Computed values

DFT-r2SCAN run on trigonal Rb4CaP (space group #164) finished: volume per atom = 66 Å³ per atom